Simulation summary

formula  space group  system  functional  surface energy [J/m2]
ReTe₃  Im3̄, #204  (110) facet  r²SCAN+rVV10  0.54